First-principles data

* CsRbAu2F8 [Imm2, #44]: SevenNet-0 (machine-learned potential) mean atomic volume 19.7 Å³/atom
* In2BP3 [I-4m2, #119], +3% [001] uniaxial strain: SOGGA mean atomic volume 20.0 Å³/atom
* K2Pd3Se4 [Fmmm]: HISS mean atomic volume 26.4 Å³/atom
* AgRhS2 [P3m1, #156]: DFT-HSE06 mean atomic volume 18.1 Å³/atom
* CaFe2HfO6 [R3, #146]: DFT-r2SCAN (remark: not the ground state) mean atomic volume 11.6 Å³/atom
* BaPbGe2O6 [Fm-3m, #225]: DFT (LDA) mean atomic volume 11.4 Å³/atom
* Cs2SCl6 [Fm-3m]: WC mean atomic volume 29.4 Å³/atom
* Rb2NaAlCl6 [Fm-3m, #225]: DFT-HSE06 mean atomic volume 26.4 Å³/atom
* Ti2Cr3Mo [R-3m, #166]: MACE-MPA-0 (machine-learned potential) mean atomic volume 14.3 Å³/atom
* Mg2ZnSn3O6 [Fmm2, #42]: DFT-r2SCAN mean atomic volume 16.5 Å³/atom
* In2Ga2P3As [Cmm2, #35]: DFT (LDA) mean atomic volume 22.8 Å³/atom
* RuCoPbO6 [P312, #149], at 4 GPa: MACE-MPA-0 (machine-learned potential) mean atomic volume 12.0 Å³/atom
* TaIr2Ga [I4/mmm, #139]: DFT (LDA) mean atomic volume 14.5 Å³/atom
* Na3Hg2In3Te8 [P-4, #81]: DFT-HSE06 mean atomic volume 37.6 Å³/atom
* Hg4Se3Te [Pmm2, #25]: DFT-PBEsol mean atomic volume 30.2 Å³/atom
* MnAl4 [Im-3m, #229]: DFT-r2SCAN mean atomic volume 17.9 Å³/atom